Calculated properties

MACE-MPA-0 (machine-learned potential) run on orthorhombic ordered AlP0.25As0.75 (space group Amm2, no. 38) finished: volume per atom = 22.7 Å³/atom
PBEsol run on rhombohedral ordered In0.5Ga1.5O3 (space group R3, no. 146), -2% biaxial strain in the (0001) plane finished: volume per atom = 10.2 Å³/atom